Task: estimate the hybrid DFT (HSE06) result for TiN(001) film on InP(001) substrate, Si on the In site at the interface (impurity sheet density 1.43×10¹⁴ cm⁻²) (remark: an idealized interface; the same calculation in r2SCAN failed its lab check on Si and Ge).
Answer: energy relative to the main interface site (in place of In, in the fourth atomic layer of InP) 0.00 eV

Q: What does DFT (r2SCAN) give for As substituting for Ge or Si at the Ti5Si3(0001)/Si0.5Ge0.5(111) interface (impurity sheet density 1.88×10¹⁴ cm⁻²) (remark: another sort of site lies lower; the contact is strongly strained; an idealized interface; this method failed its lab check)?
A: The energy relative to the main interface site (in place of Ge, in the interior of Si0.5Ge0.5) is 1.44 eV, the energy relative to the main interface site (in place of Si, in the interior of Si0.5Ge0.5) is 1.50 eV, the energy relative to the main interface site (in place of Si, in the sixth atomic layer of Si0.5Ge0.5) is 1.31 eV, the energy relative to the main interface site (in place of Ge, in the third atomic layer of Si0.5Ge0.5) is 0.76 eV, the energy relative to the main interface site (in place of Ge, in the first atomic layer of Si0.5Ge0.5) is 0.65 eV and the energy relative to the main interface site (in place of Si, in the first atomic layer of Ti5Si3) is 0.35 eV.

Q: What does DFT (r2SCAN) give for an interfacial Tl_Ge or Tl_Si defect in the Si0.5Ge0.5/Si(111) heterostructure (impurity sheet density 1.95×10¹⁴ cm⁻²) (remark: the alloy is an ordered stand-in)?
A: The energy relative to the main interface site (in place of Ge, in the second atomic layer of Si0.5Ge0.5) is 0.03 eV, the energy relative to the main interface site (in place of Si, in the second atomic layer of Si0.5Ge0.5) is 0.00 eV, the energy relative to the main interface site (in place of Ge, in the interior of Si0.5Ge0.5) is 0.00 eV and the energy relative to the main interface site (in place of Si, in the interior of Si0.5Ge0.5) is -0.04 eV.

Q: What does hybrid DFT (HSE06) give for P in place of Si at the interface of PtSi(110) on Si(111) (1.3×10¹⁴ per cm²) (remark: an idealized interface; the same calculation in r2SCAN failed its lab check)?
A: The energy relative to the main interface site (in place of Si, in the interior of Si) is 0.61 eV, the energy relative to the main interface site (in place of Si, in the third atomic layer of Si) is 0.30 eV, the energy relative to the main interface site (in place of Si, in the first atomic layer of Si) is 0.00 eV, the energy relative to the main interface site (as an interstitial, in the interface) is -0.11 eV and the energy relative to the main interface site (in place of Si, in the interior of PtSi) is 1.23 eV.

Task: estimate the hybrid DFT (HSE06) result for fluorine interstitial at the NiSi0.5Ge0.5(010)/Si0.5Ge0.5(001) interface (impurity sheet density 1.62×10¹⁴ cm⁻²) (remark: another sort of site lies lower; a nearly equal site gives another shift; a lone dopant may differ; an idealized interface; the same calculation in r2SCAN failed its lab check).
Answer: energy relative to the main interface site (as an interstitial, in the interior of Si0.5Ge0.5) 1.12 eV, energy relative to the main interface site (as an interstitial, in the interface) -0.03 eV, energy relative to the main interface site (in place of Si, in the first atomic layer of NiSi0.5Ge0.5) -0.05 eV and energy relative to the main interface site (as an interstitial, in the interior of NiSi0.5Ge0.5) 2.34 eV

Q: What does DFT (r2SCAN) give for H as an interstitial at the interface of In0.25Ga0.75N on GaN(0001) (2.85×10¹⁴ per cm²)?
A: The energy relative to the main interface site (as an interstitial, in the interior of GaN) is 0.57 eV, the energy relative to the main interface site (as an interstitial, in the interface) is 0.00 eV and the energy relative to the main interface site (as an interstitial, in the interior of In0.25Ga0.75N) is 0.04 eV.

Q: What does hybrid DFT (HSE06) give for the Ge/Si0.25Ge0.75(001) heterojunction with an interfacial Ge or Si atom replaced by Sn (impurity sheet density 1.59×10¹⁴ cm⁻²) (remark: the alloy is an ordered stand-in)?
A: The energy relative to the main interface site (in place of Si, in the interior of Si0.25Ge0.75) is 0.01 eV, the energy relative to the main interface site (in place of Ge, in the first atomic layer of Ge) is 0.01 eV, the energy relative to the main interface site (in place of Ge, in the second atomic layer of Ge) is 0.00 eV and the energy relative to the main interface site (in place of Ge, in the interior of Ge) is 0.01 eV.

Task: estimate the DFT (r2SCAN) result for an interfacial Zn_Ge or Zn_Si defect in the Si0.5Ge0.5/Si(001) heterostructure (impurity sheet density 1.69×10¹⁴ cm⁻²) (remark: the alloy is an ordered stand-in).
Answer: energy relative to the main interface site (in place of Si, in the interior of Si) 0.43 eV, energy relative to the main interface site (in place of Si, in the sixth atomic layer of Si) 0.43 eV, energy relative to the main interface site (in place of Si, in the third atomic layer of Si) 0.37 eV, energy relative to the main interface site (in place of Si, in the first atomic layer of Si) 0.22 eV, energy relative to the main interface site (in place of Si, in the first atomic layer of Si0.5Ge0.5) 0.14 eV and energy relative to the main interface site (in place of Ge, in the second atomic layer of Si0.5Ge0.5) 0.10 eV

Task: estimate the DFT (r2SCAN) result for Ge in place of Si at the interface of CoSi2(001) on Si(001), with half a plane of Co (1.69×10¹⁴ per cm²) (remark: the contact is strongly strained; an idealized interface; this method failed its lab check).
Answer: energy relative to the main interface site (in place of Si, in the interior of Si) 0.02 eV, energy relative to the main interface site (in place of Si, in the seventh atomic layer of Si) 0.01 eV, energy relative to the main interface site (in place of Si, in the third atomic layer of Si) 0.00 eV, energy relative to the main interface site (in place of Si, in the second atomic layer of Si) 0.01 eV, energy relative to the main interface site (in place of Si, in the first atomic layer of Si) 0.02 eV and energy relative to the main interface site (in place of Si, in the interior of CoSi2) 0.68 eV

Q: What does DFT (r2SCAN) give for As replacing N at the interface between Al0.25Ga0.75N and the GaN(0001) substrate (impurity sheet density 2.85×10¹⁴ cm⁻²)?
A: The energy relative to the main interface site (in place of N, in the interior of GaN) is 0.02 eV, the energy relative to the main interface site (in place of N, in the sixth atomic layer of GaN) is 0.02 eV, the energy relative to the main interface site (in place of N, in the fourth atomic layer of GaN) is 0.00 eV, the energy relative to the main interface site (in place of N, in the second atomic layer of GaN) is 0.01 eV, the energy relative to the main interface site (in place of N, in the first atomic layer of Al0.25Ga0.75N) is 0.12 eV and the energy relative to the main interface site (in place of N, in the interior of Al0.25Ga0.75N) is 0.37 eV.

Task: estimate the DFT (r2SCAN) result for As in place of Si at the interface of Sc3Si5(11-20) on Si(001) (1.12×10¹⁴ per cm²) (remark: an idealized interface; this method failed its lab check).
Answer: energy relative to the main interface site (in place of Si, in the interior of Sc3Si5) 0.41 eV

Q: What does DFT (r2SCAN) give for substitutional Si on the Ge site at the GaAs/Ge(001) interface (impurity sheet density 1.55×10¹⁴ cm⁻²)?
A: The energy relative to the main interface site (in place of Ge, in the interior of Ge) is 0.07 eV, the energy relative to the main interface site (in place of Ge, in the seventh atomic layer of Ge) is 0.07 eV, the energy relative to the main interface site (in place of Ge, in the third atomic layer of Ge) is 0.06 eV, the energy relative to the main interface site (in place of Ge, in the second atomic layer of Ge) is 0.10 eV and the energy relative to the main interface site (in place of Ge, in the first atomic layer of Ge) is 0.00 eV.

Q: What does hybrid DFT (HSE06) give for zinc replacing germanium or silicon at the interface of Si0.5Ge0.5 grown on (001)-oriented germanium (impurity sheet density 1.55×10¹⁴ cm⁻²) (remark: the alloy is an ordered stand-in)?
A: The energy relative to the main interface site (in place of Ge, in the interior of Ge) is -0.05 eV, the energy relative to the main interface site (in place of Ge, in the third atomic layer of Ge) is 0.00 eV, the energy relative to the main interface site (in place of Ge, in the second atomic layer of Ge) is 0.03 eV and the energy relative to the main interface site (in place of Si, in the interior of Si0.5Ge0.5) is 0.38 eV.

Q: What does hybrid DFT (HSE06) give for substitutional Te on the Si site at the TiSi(111)/Si(001) interface (impurity sheet density 1.12×10¹⁴ cm⁻²) (remark: a lone dopant may differ; an idealized interface; the same calculation in r2SCAN failed its lab check)?
A: The energy relative to the main interface site (in place of Si, in the interior of Si) is 1.77 eV, the energy relative to the main interface site (in place of Si, in the third atomic layer of Si) is 0.52 eV, the energy relative to the main interface site (in place of Si, in the first atomic layer of Si) is 0.00 eV and the energy relative to the main interface site (in place of Si, in the interior of TiSi) is 2.20 eV.

Task: estimate the DFT (r2SCAN) result for Mg substituting for Ga or In at the In0.5Ga0.5As/InP(001) interface (impurity sheet density 1.43×10¹⁴ cm⁻²).
Answer: energy relative to the main interface site (in place of Ga, in the interior of In0.5Ga0.5As) -0.07 eV

Q: What does hybrid DFT (HSE06) give for CoSi2(001)/Si(001) interface, sevenfold-coordinated structure, with Pd substituted for Co (impurity sheet density 1.69×10¹⁴ cm⁻²) (remark: the contact is strongly strained; an idealized interface; the same calculation in r2SCAN failed its lab check)?
A: The energy relative to the main interface site (in place of Co, in the first atomic layer of CoSi2) is 0.00 eV and the energy relative to the main interface site (in place of Co, in the interior of CoSi2) is 0.70 eV.

Task: estimate the hybrid DFT (HSE06) result for W in place of Ti at the interface of TiC(111) on 4H-SiC(000-1) (3.05×10¹⁴ per cm²) (remark: an idealized interface; the same calculation in r2SCAN failed its lab check on Si and Ge).
Answer: energy relative to the main interface site (in place of Ti, in the third atomic layer of TiC) 0.00 eV and energy relative to the main interface site (in place of Ti, in the interior of TiC) -0.26 eV

Task: estimate the DFT (r2SCAN) result for antimony replacing germanium or silicon at the interface of Si0.5Ge0.5 grown on (001)-oriented germanium (impurity sheet density 1.55×10¹⁴ cm⁻²) (remark: the alloy is an ordered stand-in).
Answer: energy relative to the main interface site (in place of Ge, in the second atomic layer of Si0.5Ge0.5) 0.00 eV, energy relative to the main interface site (in place of Si, in the second atomic layer of Si0.5Ge0.5) 0.07 eV, energy relative to the main interface site (in place of Si, in the interior of Si0.5Ge0.5) -0.02 eV and energy relative to the main interface site (in place of Ge, in the interior of Si0.5Ge0.5) -0.07 eV

Task: estimate the DFT (r2SCAN) result for P in place of Si at the interface of Er3Si5(11-21) on Si(001) (1.69×10¹⁴ per cm²) (remark: a lone dopant may differ; an idealized interface; this method failed its lab check).
Answer: energy relative to the main interface site (in place of Si, in the third atomic layer of Er3Si5) 0.12 eV and energy relative to the main interface site (in place of Si, in the interior of Er3Si5) 0.54 eV

Q: What does DFT (r2SCAN) give for the Si/Si0.75Ge0.25(001) heterostructure with Tl replacing an interfacial Ge or Si atom (impurity sheet density 1.66×10¹⁴ cm⁻²) (remark: the alloy is an ordered stand-in)?
A: The energy relative to the main interface site (in place of Si, in the interior of Si0.75Ge0.25) is 0.03 eV, the energy relative to the main interface site (in place of Ge, in the interior of Si0.75Ge0.25) is 0.05 eV, the energy relative to the main interface site (in place of Si, in the sixth atomic layer of Si0.75Ge0.25) is -0.03 eV, the energy relative to the main interface site (in place of Si, in the third atomic layer of Si0.75Ge0.25) is 0.00 eV, the energy relative to the main interface site (in place of Ge, in the second atomic layer of Si0.75Ge0.25) is 0.06 eV and the energy relative to the main interface site (in place of Si, in the second atomic layer of Si0.75Ge0.25) is 0.02 eV.

Task: estimate the DFT (r2SCAN) result for substitutional C on the Si site at the Ti5Si3(10-11)/Si(001) interface (impurity sheet density 1.69×10¹⁴ cm⁻²) (remark: another sort of site lies lower; the contact is strongly strained; a lone dopant may differ; an idealized interface; this method failed its lab check).
Answer: energy relative to the main interface site (in place of Si, in the interior of Ti5Si3) 1.10 eV and energy relative to the main interface site (as an interstitial, in the interior of Ti5Si3) -2.26 eV

Task: estimate the hybrid DFT (HSE06) result for B replacing Si at the interface between Si(110) and SiO2, abrupt interface structure (impurity sheet density 1.59×10¹⁴ cm⁻²) (remark: a nearly equal site gives another shift; energies inside the insulator are largely the cost of charging the slab; an idealized interface; this method failed its lab check).
Answer: energy relative to the main interface site (in place of Si, in the interior of Si) 0.05 eV, energy relative to the main interface site (in place of Si, in the third atomic layer of Si) 0.01 eV and energy relative to the main interface site (in place of Si, in the second atomic layer of Si) 0.00 eV

Q: What does DFT (r2SCAN) give for C49-TiSi2(010)//Si0.5Ge0.5(001) interface, Se on Ge/Si site (impurity sheet density 1.62×10¹⁴ cm⁻²) (remark: a lone dopant may differ; an idealized interface; this method failed its lab check)?
A: The energy relative to the main interface site (in place of Si, in the interior of Si0.5Ge0.5) is 3.00 eV, the energy relative to the main interface site (in place of Ge, in the interior of Si0.5Ge0.5) is 2.86 eV, the energy relative to the main interface site (in place of Si, in the sixth atomic layer of Si0.5Ge0.5) is 2.88 eV, the energy relative to the main interface site (in place of Si, in the third atomic layer of Si0.5Ge0.5) is 1.85 eV, the energy relative to the main interface site (in place of Si, in the first atomic layer of Si0.5Ge0.5) is 1.12 eV and the energy relative to the main interface site (in place of Si, in the first atomic layer of C49-TiSi2) is 0.00 eV.

Task: estimate the hybrid DFT (HSE06) result for Te in place of P at the interface of Au(001) on InP(001) (1.43×10¹⁴ per cm²) (remark: a lone dopant may differ; an idealized interface; the same calculation in r2SCAN failed its lab check on Si and Ge).
Answer: energy relative to the main interface site (in place of P, in the interior of InP) 0.89 eV, energy relative to the main interface site (in place of P, in the fourth atomic layer of InP) 0.32 eV and energy relative to the main interface site (in place of P, in the second atomic layer of InP) 0.00 eV

Q: What does hybrid DFT (HSE06) give for Cl as an interstitial at the interface of GaAs on Ge(001) (1.55×10¹⁴ per cm²) (remark: another sort of site lies lower)?
A: The energy relative to the main interface site (as an interstitial, in the interior of Ge) is 0.18 eV and the energy relative to the main interface site (as an interstitial, in the interface) is 0.00 eV.

Q: What does hybrid DFT (HSE06) give for S in place of As at the interface of Al0.25Ga0.75As on GaAs(001) (1.56×10¹⁴ per cm²)?
A: The energy relative to the main interface site (in place of As, in the interior of GaAs) is 0.08 eV, the energy relative to the main interface site (in place of As, in the second atomic layer of GaAs) is 0.09 eV, the energy relative to the main interface site (in place of As, in the first atomic layer of Al0.25Ga0.75As) is 0.00 eV and the energy relative to the main interface site (in place of As, in the interior of Al0.25Ga0.75As) is 0.00 eV.

Task: estimate the DFT (r2SCAN) result for molybdenum replacing nickel at the NiSi0.5Ge0.5(10-1)-on-Si0.5Ge0.5(111) interface (impurity sheet density 1.88×10¹⁴ cm⁻²) (remark: an idealized interface; this method failed its lab check).
Answer: energy relative to the main interface site (in place of Ni, in the second atomic layer of NiSi0.5Ge0.5) 0.00 eV and energy relative to the main interface site (in place of Ni, in the interior of NiSi0.5Ge0.5) 0.85 eV

Q: What does hybrid DFT (HSE06) give for TiN(001) film on In0.5Ga0.5As(001) substrate, C on the As site at the interface (impurity sheet density 1.44×10¹⁴ cm⁻²) (remark: an idealized interface; the same calculation in r2SCAN failed its lab check on Si and Ge)?
A: The energy relative to the main interface site (in place of As, in the interior of In0.5Ga0.5As) is 0.81 eV and the energy relative to the main interface site (in place of As, in the third atomic layer of In0.5Ga0.5As) is 0.00 eV.

Q: What does DFT (r2SCAN) give for P in place of Ge at the interface of NiGe(010) on Ge(001) (1.55×10¹⁴ per cm²) (remark: a lone dopant may differ; an idealized interface; this method failed its lab check)?
A: The energy relative to the main interface site (in place of Ge, in the interior of Ge) is 1.28 eV, the energy relative to the main interface site (in place of Ge, in the seventh atomic layer of Ge) is 1.11 eV, the energy relative to the main interface site (in place of Ge, in the third atomic layer of Ge) is 0.73 eV, the energy relative to the main interface site (in place of Ge, in the first atomic layer of Ge) is 0.63 eV, the energy relative to the main interface site (in place of Ge, in the first atomic layer of NiGe) is 0.25 eV and the energy relative to the main interface site (in place of Ge, in the second atomic layer of NiGe) is 0.00 eV.

Q: What does DFT (r2SCAN) give for Sn substituting for Si at the C49-TiSi2(131)/Si(111) interface (impurity sheet density 1.3×10¹⁴ cm⁻²) (remark: a nearly equal site gives another shift; an idealized interface; this method failed its lab check)?
A: The energy relative to the main interface site (in place of Si, in the interior of C49-TiSi2) is 1.08 eV.

Q: What does DFT (r2SCAN) give for N in place of Si at the interface of NiSi2(111) on Si(111), type B (1.95×10¹⁴ per cm²) (remark: another sort of site lies lower; an idealized interface; this method failed its lab check)?
A: The energy relative to the main interface site (as an interstitial, in the interior of Si) is -0.12 eV, the energy relative to the main interface site (in place of Si, in the interior of Si) is 0.16 eV, the energy relative to the main interface site (in place of Si, in the sixth atomic layer of Si) is 0.17 eV, the energy relative to the main interface site (in place of Si, in the third atomic layer of Si) is 0.22 eV, the energy relative to the main interface site (as an interstitial, in the interface) is -0.54 eV and the energy relative to the main interface site (in place of Si, in the second atomic layer of Si) is 0.00 eV.

Q: What does DFT (r2SCAN) give for interstitial Ni at the SiO2/Si(001) interface, abrupt model (impurity sheet density 1.69×10¹⁴ cm⁻²) (remark: energies inside the oxide are probably several eV too high; an idealized interface; this method failed its lab check)?
A: The energy relative to the main interface site (as an interstitial, in the interior of Si) is 0.08 eV, the energy relative to the main interface site (as an interstitial, in the interface) is 0.00 eV, the energy relative to the main interface site (in place of O, in the interior of SiO2) is 1.82 eV and the energy relative to the main interface site (as an interstitial, in the interior of SiO2) is 3.07 eV.